Calculated properties

PBEsol+DMFT gives tetragonal Au₃V in P4/mmm, no. 123 (remark: not the ground state) a largest persistent d-electron local moment in the paramagnet of 1.681 Bohr magnetons, a largest instantaneous d-shell magnetic moment of 2.486 Bohr magnetons and a m*/m_band of 2.687.
r2SCAN+D3(BJ) predicts that SnMoS4 in Pm has a DOS within ~0.2 eV of EF of 0.305 states/eV per atom.
SevenNet-0 (machine-learned potential) predicts that cubic CoFeGaV in F-43m, no. 216 (ε_biax = -0.8% in the (001) plane) has a mean atomic volume of 11.8 Å3/atom.
GW (G₀W₀@PBEsol) predicts that trigonal Al₃GaIn₂N₆ in P31m, no. 157 has a calculated smallest direct gap of 2.656 eV.
HSE06 predicts that Al4P3As in I-42m (+2.4% uniaxial strain along [001], other dimensions held) has a calculated smallest direct gap of 2.310 eV.
PBEsol gives BaSrLuAsO6 in F-43m a minimum optical phonon frequency ω_min at the Γ point (imaginary modes negative) of 20.91 1/cm, an average electronic part of the relative permittivity of 4.435, a direction-averaged n(0) of 2.106 and a Δn (ne − no) of 0.000.
PET-MAD-S 1.6 (machine-learned potential) predicts that orthorhombic CdRh₂Zr₃ in Fmmm, no. 69 (at the lattice parameters of Rh₂CdIn₃) has a minimum optical phonon frequency ω_min at the Γ point (imaginary modes negative) of -110.4 1/cm.
HSE06 gives tetragonal ScYZn₂ in P4/mmm, no. 123 (remark: without LO-TO splitting) a highest Γ-point phonon frequency of 193 1/cm.